trigonal CGaNW [#156] was studied in GGA-PBEsol, where its orientation-averaged ρλ product equals 21.33 10⁻¹⁶ Ω m², its ρλ figure of merit for basal-plane transport equals 20.39 10⁻¹⁶ Ω m², its (ρλ)_c equals 23.48 10⁻¹⁶ Ω m², its Poisson's ratio (Voigt–Reuss–Hill average) equals 0.358, its longitudinal wave velocity of the polycrystalline aggregate equals 5.591 km s⁻¹ and its transverse wave speed cT in a polycrystalline solid equals 2.632 km s⁻¹. orthorhombic GeSi2Ti2V [#65] was studied in MACE-MPA-0 (machine-learned potential), where its lowest ω_opt(Γ) (< 0 if imaginary) equals 18.25 1/cm. rhombohedral Mg2Pb2S3Se [#160] was studied in HSE06, where its ρ equals 4.542 g/cm^3, its average nearest-neighbor distance equals 2.582 Å, its unit cell dimension a equals 4.102 Å, its unit-cell parameter c equals 48.03 Å and its mean Pb-site bond distance (CN = 4) equals 2.907 Å. Within r²SCAN, tetragonal Cd2GaLiO4 [#121] (remark: without LO-TO splitting) is found to have a highest phonon wavenumber at q = 0 (without LO–TO splitting) of 634 1/cm. TaMo5 [P2/m] (+2% uniaxial strain along [100]) was studied in CHGNet 0.3.0 (machine-learned potential), where its lowest ω_opt(Γ) (< 0 if imaginary) equals 49.96 1/cm. rhombohedral CoMnO3 [#146] (at the lattice parameters of CoNbO3) was studied in GGA-PBEsol (remark: without LO-TO splitting), where its highest phonon wavenumber at q = 0 (without LO–TO splitting) equals 484 1/cm. Within HSE06, ZnPb2HgS4 [P-42m] is found to have a lowest ω_opt(Γ) (< 0 if imaginary) of 34.83 1/cm. Within GGA-PBEsol, tetragonal MnNa2SnTe4 [#81] is found to have a total magnetic moment per atom of 0.00 μB/atom.